H-covered Si(001)-2×1, strained by +1.5% in its plane, reaction Si3H8(g) + H* → SiH3* + Si2H6(g) (exchange with a surface group; the molecule's Si atom gives one of its own H atoms to the leaving group, and takes the surface's) at a surface Si atom, 2.44 nm² cell / ωB97M-V//r²SCAN+rVV10 with a CCSD(T) cluster correction (remark: not checked against measurements; the saddle covers only part of the step) / activation barrier from the adsorbed state: 2.12 eV / energy of the transition state above the separated reactants: 1.52 eV / energy barrier of the reverse surface reaction, from adsorbed products: 2.15 eV / overall activation energy, largest rise from any state to a later one, with desorption included: 2.12 eV
silanol-terminated SiO2(101) in the α-cristobalite structure, αOH = 4.9 OH/nm² (single silanols only), reaction B-O-H* + HfCl4 → B-O-HfCl3* + HCl (next cycle's ligand exchange; following O-H* + BCl3 → O-BCl2* + HCl and then O-BCl2* + H2O → O-BCl(OH)* + HCl and then O-BCl(OH)* + H2O → O-B(OH)2* + HCl; the grafted B is bonded to one O of the surface), 1.63 nm² cell / ωB97M-V//r²SCAN+rVV10 (remark: r2SCAN+rVV10 missed its lab check on barriers) / activation barrier from the adsorbed state: 0.83 eV / energy of the transition state above the separated reactants: -0.41 eV / energy barrier of the reverse surface reaction, from adsorbed products: 0.33 eV / overall activation energy, largest rise from any state to a later one, with desorption included: 1.04 eV